Calculated properties

crystal & symmetry & method & formation enthalpy [eV per atom] \\
\hline
Sc5Ru4In & P4/mmm & MACE-MPA-0 (machine-learned potential) & -0.57 \\